Calculated properties

crystal; case; functional; remark; result
amorphous InGaZnO₄; O atom (neighbours Zn at 2.09 Å (which has 5 O), Ga at 2.11 Å (5 O), In at 2.14 Å (5 O), In at 2.18 Å (5 O)), defect-free, melt-quenched sample 2; HSE06 ΔSCF on r2SCAN geometries; "not checked against measurements; a learned potential made the glass"; O 1s core-level binding energy shift relative to the O average in the defect-free film -0.37 eV
a-SiO₂ functionalized with OH at 4.1 groups/nm²; "O atom (in C4H11O2Si; bonded to C and Si) of the adsorbed product of the step O-Si(nPr)(OMe)2* + H2O → O-Si(nPr)(OH)(OMe)* + MeOH (earlier: Si(nPr)(OMe)3 binds at O-H and loses OMe as MeOH), surface concentration Γ = 0.69 nm⁻²"; r2SCAN ΔSCF on r2SCAN+rVV10 geometries; "not checked against measurements; one small patch, and a learned potential made the glass; the surface is metastable, as it has a lower form; the product may have lower forms"; "core-level O 1s binding-energy shift (relative to O bonded to C and Si in gaseous Si(nPr)(OMe)3) -0.05 eV; initial-state part of the O 1s shift (relative to O bonded to C and Si in gaseous Si(nPr)(OMe)3) 0.45 eV; final-state (screening) part of the O 1s shift (relative to O bonded to C and Si in gaseous Si(nPr)(OMe)3) -0.50 eV"